Computed values

K6Hg3F14 [P3] | r2SCAN | E above hull: 67 meV atom⁻¹ | cohesion energy: 3.01 eV atom⁻¹ | mass density: 4.11 g/cm^3 | ΔE_f with SOC: -2.193 eV atom⁻¹